Calculated properties

orthorhombic Ge13Y5 in Cmme (wavelength: 633, thickness: 10) was studied in r²SCAN, for the best-conducting or the mean polarisation, where its energy of the lowest plasmon for the best-conducting or the mean polarisation equals 15.90 eV. Within r²SCAN, for the best-conducting or the mean polarisation, monoclinic iridium ditelluride in P2/m (remark: above a zero of ε1 at 0.32 eV that is too damped to count) is found to have an energy of the lowest plasmon for the best-conducting or the mean polarisation of 20.01 eV. Within r²SCAN, for the best-conducting or the mean polarisation, monoclinic Hg2In4MnPb2 in P2/m (wavelength: 633, thickness: 10) is found to have an energy of the lowest plasmon for the best-conducting or the mean polarisation of 11.23 eV. CaNd2B15H2 in I4/mmm was studied in r²SCAN, for the best-conducting or the mean polarisation, where its energy of the lowest plasmon for the best-conducting or the mean polarisation equals 1.78 eV. Within r²SCAN, for the best-conducting or the mean polarisation, cubic CaNO3Sc3 in Pm-3m is found to have an energy of the lowest plasmon for the best-conducting or the mean polarisation of 2.64 eV. cubic Bi12Br4LaSr15 in Im-3m was studied in r²SCAN+rVV10, for the best-conducting or the mean polarisation, where its energy of the lowest plasmon for the best-conducting or the mean polarisation equals 1.52 eV. Within r²SCAN, for the best-conducting or the mean polarisation, orthorhombic NbRu3Sc2 in Cmmm (remark: above a zero of ε1 at 1.11 eV that is too damped to count) is found to have an energy of the lowest plasmon for the best-conducting or the mean polarisation of 11.51 eV. Within r²SCAN, for the best-conducting or the mean polarisation, Pr2CdSn4 in Pnma is found to have an energy of the lowest plasmon for the best-conducting or the mean polarisation of 12.89 eV.